Calculated properties

Task: estimate the r2SCAN on a learned potential's geometries result for an added nitrogen atom in amorphous Ta50N32O18 (mean over cells) (remark: an unconverged hop may be higher; exchange with the host's own atoms wasn't searched, and may be easier; a learned potential made the glass).
Answer: ⟨l⟩ along the easiest endless path 1.4 Å